DFT results

Within r2SCAN, V(Ba)⁰ in barium aluminum tantalate in P4/mmm (40 atoms/cell) (remark: doubtful) is found to have a net magnetic moment of the simulation cell (spin only) of 2 Bohr magnetons.
Within optB86b-vdW, a neutral K vacancy (7-fold site) in K2PO3F in Pnma (28-atom cell) is found to have a net magnetic moment of the simulation cell (spin only) of 0.999 Bohr magnetons and a maximum site-projected spin moment of 0.088 Bohr magnetons.
Sb(S) (site 3 of 7) in W₃MoS₇Se in P3m1 (with 4.76% antimony) was studied in PBE+D3(BJ) (remark: doubtful), where its net magnetic moment of the simulation cell (spin only) equals 0.219 Bohr magnetons and its maximum site-projected spin moment equals 0.035 Bohr magnetons.
Vanadium substituting for molybdenum in C40 moly disilicide (with 16.7% vanadium) was studied in PBEsol (remark: doubtful), where its net magnetic moment of the simulation cell (spin only) equals 0.306 Bohr magnetons and its maximum site-projected spin moment equals 0.152 Bohr magnetons.
P(Se) in ordered SnS₁.₅Se₀.₅ in Imm2 (1 in every 4 substituted) was studied in r2SCAN (remark: doubtful), where its net magnetic moment of the simulation cell (spin only) equals 0.213 Bohr magnetons and its maximum site-projected spin moment equals 0.080 Bohr magnetons.
V(Si)⁰ (site 9 of 11) in GeSi₁₁ in Cm (36 atoms/cell) was studied in LAK (remark: doubtful: the moment doesn't fit the electron count, so bands are partly filled on this k-mesh), where its net magnetic moment of the simulation cell (spin only) equals 0.500 Bohr magnetons and its maximum site-projected spin moment equals 0.183 Bohr magnetons.
V(Zn)⁰ (site 2 of 6) in Zn₃S₂Se in P3m1 (36 atoms/cell) was studied in PBEsol (remark: doubtful: the moment doesn't fit the electron count, so bands are partly filled on this k-mesh), where its net magnetic moment of the simulation cell (spin only) equals 0.623 Bohr magnetons and its maximum site-projected spin moment equals 0.058 Bohr magnetons.
Te(Br) in matlockite-type BaFBr in P4/nmm (with 25% tellurium) was studied in r2SCAN+rVV10, where its net magnetic moment of the simulation cell (spin only) equals 1 Bohr magnetons and its maximum site-projected spin moment equals 0.429 Bohr magnetons.